DFT results

monoclinic Mg5Zn3O8 (space group P2/m, No. 10), gallium-for-magnesium substitution (site 3 of 3), site fraction 1/10
functional: DFT (PBEsol)
substitution energy E_sub: 3.87 eV

trigonal Cu2In3 (space group P-3m1, No. 164), zinc-for-indium substitution (11-fold site), site fraction 1/18
functional: DFT (PBEsol)
substitution energy E_sub: -0.10 eV

cubic K2LiAlH6 (space group Fm-3m, No. 225), barium-for-potassium substitution, site fraction 1/8
functional: DFT (PBEsol)
remark: doubtful
substitution energy E_sub: -0.06 eV

Sr2PtPd3 (space group R-3m), Zn substituting for Pt, 1 in 4
functional: HSE06 hybrid DFT
substitution energy E_sub: 0.49 eV

hexagonal WC (space group P-6m2, No. 187), sulfur-for-carbon substitution, site fraction 1/18
functional: r²SCAN+D3(BJ)+SOC
remark: doubtful: it includes the strain energy of another functional's geometry
substitution energy E_sub: 0.69 eV

W3MoCu2Al10 (space group P4/mmm), Ge substituting for Al (next to 6 Al, 2 Cu, 1 Mo and 3 W), 1 in 20
functional: DFT (PBEsol)
substitution energy E_sub: 0.47 eV

wurtzite-derived ZnSiN2, copper-for-zinc substitution, site fraction 1/8
functional: HSE06 hybrid DFT
remark: doubtful: it includes the strain energy of another functional's geometry
substitution energy E_sub: 2.11 eV

orthorhombic Ba3CaTe4 (space group Cmmm, No. 65), iodine-for-tellurium substitution (next to 5 Ba and 1 Ca), site fraction 1/16
functional: DFT (PBEsol)
substitution energy E_sub: 0.03 eV

cubic Ti3Ni (space group Pm-3n, No. 223), molybdenum-for-titanium substitution, site fraction 1/24
functional: r2SCAN meta-GGA
substitution energy E_sub: -0.26 eV

rhombohedral Al8C3N4 (space group R-3m, No. 166), oxygen-for-nitrogen substitution (site 2 of 2), site fraction 1/12
functional: MACE-MPA-0 (machine-learned potential)
substitution energy E_sub: -1.38 eV

tetragonal TaVMo6 (space group P4/mmm, No. 123), hafnium-for-tantalum substitution, site fraction 1/4
functional: HSE06 hybrid DFT
remark: doubtful: it includes the strain energy of another functional's geometry
substitution energy E_sub: 0.69 eV

tetragonal Fe4TiSi3 (space group P4/mmm, No. 123), phosphorus-for-silicon substitution (site 1 of 3), site fraction 1/12
functional: r2SCAN meta-GGA
substitution energy E_sub: 1.16 eV

orthorhombic UReB4 (space group Cmmm, No. 65), niobium-for-uranium substitution, site fraction 1/4
functional: PET-OMat-S (machine-learned potential)
substitution energy E_sub: 1.66 eV

Zr2NbPt9 (space group P4/mmm), Fe substituting for Pt (site 2 of 4), 1 in 18
functional: HSE06 hybrid DFT
substitution energy E_sub: 2.52 eV

monoclinic Cu2CrGaO4 (space group C2/m, No. 12), cobalt-for-copper substitution, site fraction 1/8
functional: HSE06 hybrid DFT
remark: doubtful: it includes the strain energy of another functional's geometry
substitution energy E_sub: -0.02 eV

monoclinic Sn5Ge4Si3 (space group Cm, No. 8), bismuth-for-tin substitution (next to 1 Ge and 3 Sn), site fraction 1/15
functional: r2SCAN meta-GGA
substitution energy E_sub: 0.67 eV

VSi2 (space group P3212), Zn substituting for Si, 1 in 18
functional: DFT-LDA
remark: doubtful: it includes the strain energy of another functional's geometry
substitution energy E_sub: 1.10 eV

tetragonal Ir2CoPt (space group P4mm, No. 99), rhodium-for-cobalt substitution, site fraction 1/8
functional: DFT (PBEsol)
substitution energy E_sub: 0.10 eV

double perovskite Sr2AlNbO6, germanium-for-aluminum substitution, site fraction 1/4
functional: AM05
remark: doubtful: it includes the strain energy of another functional's geometry
substitution energy E_sub: 5.51 eV

hexagonal CaZn (space group P63/mmc, No. 194), magnesium-for-zinc substitution (site 2 of 2), site fraction 1/16
functional: MACE-MPA-0 (machine-learned potential)
substitution energy E_sub: 0.70 eV

tetragonal Sc10Ge4N3 (space group I4/mmm, No. 139), carbon-for-nitrogen substitution (site 1 of 2), site fraction 1/6
functional: optB88-vdW
remark: doubtful: it includes the strain energy of another functional's geometry
substitution energy E_sub: 2.22 eV

rhombohedral ScNi2AsO6 (space group R3, No. 146), cadmium-for-scandium substitution, site fraction 1/4
functional: HSE06 hybrid DFT
remark: doubtful: it includes the strain energy of another functional's geometry
substitution energy E_sub: 8.30 eV

AlB2-type TaB2, cadmium-for-tantalum substitution, site fraction 1/24
functional: PET-OMat-S (machine-learned potential)
substitution energy E_sub: 4.59 eV

tetragonal Ca2IrCuN (space group P4/mmm, No. 123), tin-for-iridium substitution, site fraction 1/6
functional: r²SCAN+SOC
remark: doubtful: it includes the strain energy of another functional's geometry
substitution energy E_sub: 2.03 eV

orthorhombic MoPd7 (space group Fmmm, No. 69), copper-for-palladium substitution (next to 2 Mo and 10 Pd), site fraction 1/28
functional: r2SCAN meta-GGA
substitution energy E_sub: 0.24 eV

rhombohedral Pd3Se2 (space group R3, No. 146), phosphorus-for-selenium substitution, site fraction 1/14
functional: r2SCAN meta-GGA
substitution energy E_sub: -0.20 eV

YGe (space group Pnma), In substituting for Ge, 1 in 16
functional: r2SCAN meta-GGA
substitution energy E_sub: 0.84 eV

monoclinic SiO2 (space group Cc, No. 9), germanium-for-silicon substitution (site 2 of 2), site fraction 1/16
functional: DFT (PBEsol)
substitution energy E_sub: 3.76 eV

rhombohedral MoNiAl10 (space group R-3, No. 148), iron-for-nickel substitution, site fraction 1/4
functional: r²SCAN+rVV10
substitution energy E_sub: 0.13 eV

trigonal CdZn5S4Te2 (space group P3m1, No. 156), arsenic-for-sulfur substitution (site 4 of 4), site fraction 1/16
functional: PET-OMAD-S (machine-learned potential)
substitution energy E_sub: 2.11 eV

rhombohedral Sc6AlN7 (space group R-3, No. 148), oxygen-for-nitrogen substitution (next to 6 Sc), site fraction 1/14
functional: MACE-MPA-0+D3(BJ) (machine-learned potential)
substitution energy E_sub: -3.35 eV

double perovskite Ba2ScSbO6, tin-for-antimony substitution, site fraction 1/4
functional: optB86b-vdW
remark: doubtful: it includes the strain energy of another functional's geometry
substitution energy E_sub: 1.30 eV